{"compound": "tetragonal zirconia", "system": "neutral Zr self-interstitial (Zr(i)), 24-atom cell, Zr-rich growth conditions", "method": "BLYP", "remark": "doubtful: it includes the strain energy of another functional's geometry", "defect formation energy [eV]": 4.83}
{"compound": "SnCd2F6", "space_group": "I4/mmm", "system": "(100) surface, 7.9 Å film", "method": "PBE", "surface energy [J/m2]": 0.30}
{"compound": "Mo2SSe3", "space_group": "P3m1, no. 156", "system": "As dopant on a Se site (As(Se)) (site 1 of 3), 1/12 substitution", "method": "PBE+D3(BJ)", "substitution energy [eV]": 1.49}
{"compound": "Ga3Te2Se", "space_group": "Cm, no. 8", "method": "PBE+D3(BJ)", "volume [Å³/atom]": 28.1}
{"compound": "SrCdSbF(100) slab", "space_group": "P4/nmm, no. 129", "system": "8.9 Å thick film", "method": "PBEsol", "electron affinity [eV]": 2.55}
{"compound": "Li2NbBiO6", "space_group": "R3, no. 146", "method": "r2SCAN+rVV10", "calculated band gap [eV]": 2.06}
{"compound": "CrMnTe2(10-10) slab", "space_group": "P-3m1, no. 164", "system": "3.5 Å thick film", "method": "PBE", "net moment [μB/atom]": 1.97}
{"compound": "HfZr3N4", "space_group": "Cmmm, no. 65", "system": "P dopant on a N site (P(N)) (next to 2 Hf and 4 Zr), 12.5% P substitution", "method": "r²SCAN", "lattice constant a [Å]": 6.619, "lattice constant b [Å]": 9.345, "lattice constant c [Å]": 3.300, "mean distance from the doped site to its 6 nearest neighbours [Å]": 2.481, "change in volume per atom [%]": 6.945}
{"compound": "CdZnTe2", "space_group": "Pmn21", "system": "(100) surface, 9.0 Å film", "method": "BLYP+D3(BJ)", "ionization energy [eV]": 5.04}
{"compound": "BiSb3Se2Te4", "space_group": "Cm, no. 8", "system": "2D slab, 2L", "method": "RPBE+D3", "mean electron mass [m_e]": 0.09}
{"compound": "L12 Ag3Au", "space_group": "Pm-3m, no. 221", "method": "PBE", "density [g/cm³]": 12.11, "lattice constant a [Å]": 4.148, "mean distance from Au to its 12 nearest neighbours [Å]": 2.933, "mean distance from Ag to its 12 nearest neighbours [Å]": 2.933}
{"compound": "In3Sn", "space_group": "Cm, no. 8", "method": "PBEsol", "volume [Å³/atom]": 28.8}